Calculated properties

norsethite BaMg(CO₃)₂ (space group R-3c), holes by r2SCAN with spin–orbit coupling => 300 K Seebeck coefficient when doped to 1e+18 carriers per cubic centimeter 629 μV/K, 300 K Seebeck coefficient when doped to 1e+19 carriers per cubic centimeter 431 μV/K, 300 K Seebeck coefficient when doped to 1e+20 carriers per cubic centimeter 239 μV/K, 300 K Seebeck coefficient when doped to 1e+21 carriers per cubic centimeter 84 μV/K
Sc₄Te₅S (space group C2/m), holes by r2SCAN with spin–orbit coupling (remark: The undoped crystal's own electrons and holes change the coefficient by 10 μV/K or more up to 10²¹ per cm³ at 300 K, up to 10²¹ at 600 K and up to 10²¹ at 900 K, and the second set's often at heavier doping and lower temperature too. Those values, of which some even have their sign reversed, hang on the overlap, and on giving electrons and holes the same relaxation time. r2SCAN can close a real gap) => 300 K Seebeck coefficient when doped to 1e+18 carriers per cubic centimeter 11 μV/K, 300 K Seebeck coefficient when doped to 1e+19 carriers per cubic centimeter 11 μV/K, 300 K Seebeck coefficient when doped to 1e+20 carriers per cubic centimeter 11 μV/K, 300 K Seebeck coefficient when doped to 1e+21 carriers per cubic centimeter 11 μV/K
GaAl3N4 (space group Pm), holes by HSE06 with spin–orbit coupling => 300 K Seebeck coefficient when doped to 1e+18 carriers per cubic centimeter 633 μV/K, 300 K Seebeck coefficient when doped to 1e+19 carriers per cubic centimeter 435 μV/K, 300 K Seebeck coefficient when doped to 1e+20 carriers per cubic centimeter 245 μV/K, 300 K Seebeck coefficient when doped to 1e+21 carriers per cubic centimeter 100 μV/K
SnBS₃ (space group P2₁/c), electrons by r2SCAN with spin–orbit coupling => 300 K Seebeck coefficient when doped to 1e+18 carriers per cubic centimeter -513 μV/K, 300 K Seebeck coefficient when doped to 1e+19 carriers per cubic centimeter -317 μV/K, 300 K Seebeck coefficient when doped to 1e+20 carriers per cubic centimeter -142 μV/K, 300 K Seebeck coefficient when doped to 1e+21 carriers per cubic centimeter -48 μV/K
Ba₂Sr₂As₂O (space group I4/mmm), holes by r2SCAN with spin–orbit coupling (remark: The undoped crystal's own electrons and holes change the coefficient by 10 μV/K or more up to 10¹⁸ per cm³ at 900 K, and the second set's often at heavier doping and lower temperature too. Those values hang on the gap, and on giving electrons and holes the same relaxation time. r2SCAN usually makes a gap too narrow. HSE06 gives these bands a gap of 1.07 eV) => 300 K Seebeck coefficient when doped to 1e+18 carriers per cubic centimeter 386 μV/K, 300 K Seebeck coefficient when doped to 1e+19 carriers per cubic centimeter 199 μV/K, 300 K Seebeck coefficient when doped to 1e+20 carriers per cubic centimeter 70 μV/K, 300 K Seebeck coefficient when doped to 1e+21 carriers per cubic centimeter 39 μV/K
kesterite Cu₂BeSnSe₄, holes by r2SCAN with spin–orbit coupling (remark: The undoped crystal's own electrons and holes change the coefficient by 10 μV/K or more up to 10¹⁸ per cm³ at 600 K and up to 10¹⁹ at 900 K, and the second set's often at heavier doping and lower temperature too. Those values, of which some even have their sign reversed, hang on the gap, and on giving electrons and holes the same relaxation time. r2SCAN usually makes a gap too narrow. HSE06 gives these bands a gap of 1.12 eV) => 300 K Seebeck coefficient when doped to 1e+18 carriers per cubic centimeter 555 μV/K, 300 K Seebeck coefficient when doped to 1e+19 carriers per cubic centimeter 360 μV/K, 300 K Seebeck coefficient when doped to 1e+20 carriers per cubic centimeter 185 μV/K, 300 K Seebeck coefficient when doped to 1e+21 carriers per cubic centimeter 73 μV/K
mercury zinc selenide HgZn₂Se₃ (space group Cc), holes by r2SCAN with spin–orbit coupling (remark: The undoped crystal's own electrons and holes change the coefficient by 10 μV/K or more up to 10¹⁸ per cm³ at 900 K, and the second set's often at heavier doping and lower temperature too. Those values hang on the gap, and on giving electrons and holes the same relaxation time. r2SCAN usually makes a gap too narrow. HSE06 gives these bands a gap of 1.32 eV) => 300 K Seebeck coefficient when doped to 1e+18 carriers per cubic centimeter 488 μV/K, 300 K Seebeck coefficient when doped to 1e+19 carriers per cubic centimeter 296 μV/K, 300 K Seebeck coefficient when doped to 1e+20 carriers per cubic centimeter 131 μV/K, 300 K Seebeck coefficient when doped to 1e+21 carriers per cubic centimeter 49 μV/K
BaAl₂O(BO₃)₂ (space group R32), holes by r2SCAN with spin–orbit coupling (remark: The holes are so heavy that they may hop rather than move in bands, which the calculation assumes) => 300 K Seebeck coefficient when doped to 1e+18 carriers per cubic centimeter 801 μV/K, 300 K Seebeck coefficient when doped to 1e+19 carriers per cubic centimeter 602 μV/K, 300 K Seebeck coefficient when doped to 1e+20 carriers per cubic centimeter 404 μV/K, 300 K Seebeck coefficient when doped to 1e+21 carriers per cubic centimeter 203 μV/K
zinc indium tin antimonide ZnIn₂SnSb₄ (space group I-42m), holes by HSE06 with spin–orbit coupling => 300 K Seebeck coefficient when doped to 1e+18 carriers per cubic centimeter 383 μV/K, 300 K Seebeck coefficient when doped to 1e+19 carriers per cubic centimeter 197 μV/K, 300 K Seebeck coefficient when doped to 1e+20 carriers per cubic centimeter 67 μV/K
Ba₂Ta₆O₁₅(TeO₃)₂ (space group C2/m), holes by r2SCAN with spin–orbit coupling => 300 K Seebeck coefficient when doped to 1e+18 carriers per cubic centimeter 711 μV/K, 300 K Seebeck coefficient when doped to 1e+19 carriers per cubic centimeter 513 μV/K, 300 K Seebeck coefficient when doped to 1e+20 carriers per cubic centimeter 320 μV/K, 300 K Seebeck coefficient when doped to 1e+21 carriers per cubic centimeter 151 μV/K
SrLaAgSeS₂ (space group Cmcm), electrons by r2SCAN with spin–orbit coupling => 300 K Seebeck coefficient when doped to 1e+18 carriers per cubic centimeter -523 μV/K, 300 K Seebeck coefficient when doped to 1e+19 carriers per cubic centimeter -327 μV/K, 300 K Seebeck coefficient when doped to 1e+20 carriers per cubic centimeter -143 μV/K, 300 K Seebeck coefficient when doped to 1e+21 carriers per cubic centimeter -35 μV/K
beta-ZrNI, holes by HSE06 with spin–orbit coupling => 300 K Seebeck coefficient when doped to 1e+18 carriers per cubic centimeter 432 μV/K, 300 K Seebeck coefficient when doped to 1e+19 carriers per cubic centimeter 240 μV/K, 300 K Seebeck coefficient when doped to 1e+20 carriers per cubic centimeter 84 μV/K, 300 K Seebeck coefficient when doped to 1e+21 carriers per cubic centimeter 20 μV/K
strontium yttrium niobium oxide Sr₂YNbO₆ (space group P2₁/c), electrons by HSE06 with spin–orbit coupling => 300 K Seebeck coefficient when doped to 1e+18 carriers per cubic centimeter -498 μV/K, 300 K Seebeck coefficient when doped to 1e+19 carriers per cubic centimeter -306 μV/K, 300 K Seebeck coefficient when doped to 1e+20 carriers per cubic centimeter -167 μV/K, 300 K Seebeck coefficient when doped to 1e+21 carriers per cubic centimeter -97 μV/K
calcium chromium oxide CaCrO₄ (space group Cmcm), electrons by r2SCAN with spin–orbit coupling => 300 K Seebeck coefficient when doped to 1e+18 carriers per cubic centimeter -748 μV/K, 300 K Seebeck coefficient when doped to 1e+19 carriers per cubic centimeter -550 μV/K, 300 K Seebeck coefficient when doped to 1e+20 carriers per cubic centimeter -356 μV/K, 300 K Seebeck coefficient when doped to 1e+21 carriers per cubic centimeter -188 μV/K
lanthanum cobalt aluminum oxide La₂CoAlO₆ (space group R-3), electrons by r2SCAN+U with spin–orbit coupling => 300 K Seebeck coefficient when doped to 1e+18 carriers per cubic centimeter -628 μV/K, 300 K Seebeck coefficient when doped to 1e+19 carriers per cubic centimeter -430 μV/K, 300 K Seebeck coefficient when doped to 1e+20 carriers per cubic centimeter -238 μV/K, 300 K Seebeck coefficient when doped to 1e+21 carriers per cubic centimeter -83 μV/K
PuBr3-type NdBr₃, holes by HSE06 => 300 K Seebeck coefficient when doped to 1e+18 carriers per cubic centimeter 532 μV/K, 300 K Seebeck coefficient when doped to 1e+19 carriers per cubic centimeter 335 μV/K, 300 K Seebeck coefficient when doped to 1e+20 carriers per cubic centimeter 153 μV/K, 300 K Seebeck coefficient when doped to 1e+21 carriers per cubic centimeter 45 μV/K
In₂SeS (space group P3m1), electrons by r2SCAN with spin–orbit coupling (remark: The undoped crystal's own electrons and holes change the coefficient by 10 μV/K or more up to 10¹⁸ per cm³ at 900 K, and the second set's often at heavier doping and lower temperature too. Those values hang on the gap, and on giving electrons and holes the same relaxation time. r2SCAN usually makes a gap too narrow. HSE06 gives these bands a gap of 1.04 eV) => 300 K Seebeck coefficient when doped to 1e+18 carriers per cubic centimeter -298 μV/K, 300 K Seebeck coefficient when doped to 1e+19 carriers per cubic centimeter -124 μV/K, 300 K Seebeck coefficient when doped to 1e+20 carriers per cubic centimeter -68 μV/K
alpha-RbN₃ (space group I4/mcm), holes by r2SCAN with spin–orbit coupling => 300 K Seebeck coefficient when doped to 1e+18 carriers per cubic centimeter 643 μV/K, 300 K Seebeck coefficient when doped to 1e+19 carriers per cubic centimeter 445 μV/K, 300 K Seebeck coefficient when doped to 1e+20 carriers per cubic centimeter 255 μV/K, 300 K Seebeck coefficient when doped to 1e+21 carriers per cubic centimeter 110 μV/K
SrSnSeS (space group Pmm2), electrons by HSE06 with spin–orbit coupling => 300 K Seebeck coefficient when doped to 1e+18 carriers per cubic centimeter -318 μV/K, 300 K Seebeck coefficient when doped to 1e+19 carriers per cubic centimeter -137 μV/K, 300 K Seebeck coefficient when doped to 1e+20 carriers per cubic centimeter -45 μV/K
marcasite-type FeSe₂, holes by r2SCAN with spin–orbit coupling (remark: The undoped crystal's own electrons and holes change the coefficient by 10 μV/K or more up to 10¹⁸ per cm³ at 600 K and up to 10¹⁹ at 900 K, and the second set's often at heavier doping and lower temperature too. Those values hang on the gap, and on giving electrons and holes the same relaxation time. r2SCAN usually makes a gap too narrow) => 300 K Seebeck coefficient when doped to 1e+18 carriers per cubic centimeter 525 μV/K, 300 K Seebeck coefficient when doped to 1e+19 carriers per cubic centimeter 330 μV/K, 300 K Seebeck coefficient when doped to 1e+20 carriers per cubic centimeter 155 μV/K, 300 K Seebeck coefficient when doped to 1e+21 carriers per cubic centimeter 80 μV/K
PrAsO4 (space group I41/a), holes by r2SCAN with spin–orbit coupling (remark: The holes are so heavy that they may hop rather than move in bands, which the calculation assumes) => 300 K Seebeck coefficient when doped to 1e+18 carriers per cubic centimeter 784 μV/K, 300 K Seebeck coefficient when doped to 1e+19 carriers per cubic centimeter 585 μV/K, 300 K Seebeck coefficient when doped to 1e+20 carriers per cubic centimeter 388 μV/K, 300 K Seebeck coefficient when doped to 1e+21 carriers per cubic centimeter 198 μV/K
PbC12N4H10Cl2 (space group P-1), electrons by r2SCAN with spin–orbit coupling => 300 K Seebeck coefficient when doped to 1e+18 carriers per cubic centimeter -638 μV/K, 300 K Seebeck coefficient when doped to 1e+19 carriers per cubic centimeter -440 μV/K, 300 K Seebeck coefficient when doped to 1e+20 carriers per cubic centimeter -244 μV/K, 300 K Seebeck coefficient when doped to 1e+21 carriers per cubic centimeter -65 μV/K
tantalum platinum sulfide Ta₂Pt₃S₈ (space group Pbam), electrons by HSE06 with spin–orbit coupling => 300 K Seebeck coefficient when doped to 1e+18 carriers per cubic centimeter -530 μV/K, 300 K Seebeck coefficient when doped to 1e+19 carriers per cubic centimeter -336 μV/K, 300 K Seebeck coefficient when doped to 1e+20 carriers per cubic centimeter -164 μV/K, 300 K Seebeck coefficient when doped to 1e+21 carriers per cubic centimeter -21 μV/K
Ba3BN3 (space group P4/mmm), electrons by r2SCAN with spin–orbit coupling (remark: The undoped crystal's own electrons and holes change the coefficient by 10 μV/K or more up to 10¹⁸ per cm³ at 900 K, and the second set's often at heavier doping and lower temperature too. Those values hang on the gap, and on giving electrons and holes the same relaxation time. r2SCAN usually makes a gap too narrow. HSE06 gives these bands a gap of 1.31 eV) => 300 K Seebeck coefficient when doped to 1e+18 carriers per cubic centimeter -411 μV/K, 300 K Seebeck coefficient when doped to 1e+19 carriers per cubic centimeter -219 μV/K, 300 K Seebeck coefficient when doped to 1e+20 carriers per cubic centimeter -73 μV/K, 300 K Seebeck coefficient when doped to 1e+21 carriers per cubic centimeter -42 μV/K